orthorhombic ordered Cs2AuAs0.5P0.5 [Amm2] was studied in M06, where its computed band gap equals 2.07 eV.

Within HSE, a (001) slab of cubic CmAs [Fm-3m] (8.7-Å-thick slab) (remark: doubtful: it includes the strain energy of another functional's geometry) is found to have a surface energy of 0.65 J/m².

A neutral vacant oxygen site (Va_O) (site 5 of 9) in trigonal La2Y3LuO9 [P3m1] (45 atoms per supercell, pure elements as reference) was studied in HSE (remark: doubtful: it includes the strain energy of another functional's geometry), where its formation energy equals 6.74 eV.

Within r²SCAN, a neutral vacant niobium site (Va_Nb) (site 2 of 5) in tetragonal Nb14WMn [P4/mmm] (32 atoms per supercell, pure elements as reference) is found to have a formation energy of 2.29 eV.

The neutral selenium self-interstitial (Se_i) in triclinic ordered In0.875Ga0.125Se0.5S0.5 [P1] (32 atoms per supercell, pure elements as reference) was studied in DFT-LDA (remark: doubtful: it includes the strain energy of another functional's geometry), where its formation energy equals 0.58 eV.

P substituting for S (site 2 of 2) in Hf2TaS4Se2 [P-3m1] (1 in 16) was studied in r²SCAN (remark: doubtful: it includes the strain energy of another functional's geometry), where its substitution energy equals 2.58 eV.

A (010) slab of orthorhombic La2AlSi [Amm2] (11.2-Å-thick slab) was studied in DFT-LDA, where its work function equals 3.21 eV.

Within PET-OMAD-S (machine-learned potential), monoclinic MgZnPbSnTe4 [P2/m] is found to have a volume of 28.0 Å³ per atom.

Within DD-r²SCANH, substitutional tellurium on the sulfur site (Te_S) in monoclinic SnS [P21/m] (1-in-16 replacement) is found to have a computed widest gap near the Fermi level of 0.698 eV and a computed gap between filled and empty levels of 0.698 eV. As measured, undoped SnS (orthorhombic, Pnma) has a band gap of 1.08 eV.

Neutral boron on the arsenic site (B_As) (site 3 of 3) in rhombohedral B5PAs3Sb [R3m] (40 atoms per supercell, pure elements as reference) was studied in PET-OMat-S (machine-learned potential), where its formation energy equals 2.01 eV.

Within HSEsol, a (11-20) slab of trigonal MgBe2P2 [P-3m1] (7.3-Å-thick slab) is found to have a computed band gap of 1.92 eV.

Within MS-PBEl, a (110) slab of tetragonal Mg2PdBi [P4/mmm] (7.0-Å-thick slab) (remark: doubtful: it includes the strain energy of another functional's geometry) is found to have a surface energy of 0.64 J/m².

Within r²SCAN+rVV10, orthorhombic ordered Ta0.6Nb0.4C [Immm] is found to have a density of states within about 0.4 eV of the Fermi level of 0.330 states/eV per atom.

rhombohedral YZrP2 [R-3m] was studied in rMS-RPBEl (remark: doubtful: it includes the strain energy of another functional's geometry), where its formation energy equals -1.54 eV per atom.

Within HISS+SOC, a (100) slab of tetragonal PtB [I4/mmm] (7.6-Å-thick slab) is found to have a work function of 5.13 eV.

Within GGA-PBEsol, substitutional sodium on the silicon site (Na_Si) in tetragonal Ba3SiO5 [I4/mcm] (1-in-4 replacement) is found to have a substitution energy of 11.23 eV.